## Fe1 Zr1 (Cmcm)
DFT-r2SCAN results
crystallographic density Dx: 6.97 g cm⁻³
energy above the convex hull of competing phases: 171 meV atom⁻¹
cohesive energy: 5.16 eV per atom
N(EF): 0.94 per eV per atom